Calculated properties

formula	symmetry	system	method	remark	result
Ba2GeTe2Se2	P2_1/m, #11	nitrogen incorporated on the tellurium sublattice (N_Te), 2e site (0.61, 0.25, 0.91)	r2SCAN+rVV10 with HSE06 band edges	-	transition level (+/-) above E_v 0.74 eV; transition level (+/-) below E_c 0.81 eV
rhombohedral BaTiO3	R3m, #160	ruthenium incorporated on the barium sublattice (Ru_Ba)	DD-RSH-CAM	further charges may be stable	acceptor ionization energy (0/-) 3.96 eV; acceptor level (0/-) below E_c 1.26 eV; double acceptor level (-/2-) above E_v 4.72 eV; double acceptor level (-/2-) below E_c 0.50 eV